- bare Cu(100), Cl atom (bonded to Mo) of intact adsorbed MoO2Cl2, coverage 0.99 per nm²: r2SCAN ΔSCF on r2SCAN+rVV10 geometries (remark: not checked against measurements; at best metastable, as a reacted form is lower) Cl 2p3/2 BE shift, initial-state part (adsorbate-free surface WF added, reference: Cl bonded to Mo in gas-phase MoO2Cl2) -1.15 eV
- amorphous Al2O3 with 7.2 OH per nm², Cl atom (bonded to Mo) of intact adsorbed MoCl5, coverage 0.90 per nm²: r2SCAN ΔSCF on r2SCAN+rVV10 geometries (remark: not checked against measurements; one small patch, and a learned potential made the glass; the surface is metastable, as it has a lower form) initial-state contribution to the Cl 2p3/2 core-level shift relative to Cl bonded to H in gas-phase HCl 0.15 eV
- pristine W(110), Cl atom (bonded to Si) of intact adsorbed Si(nPr)Cl3, areal coverage of 0.88 per square nanometer: r2SCAN ΔSCF on r2SCAN+rVV10 geometries (remark: not checked against measurements; at best metastable, as a reacted form is lower) initial-state part of the Cl 2p3/2 shift (relative to Cl bonded to Si in gaseous Si(nPr)Cl3, after adding the adsorbate-free surface's work function) 1.27 eV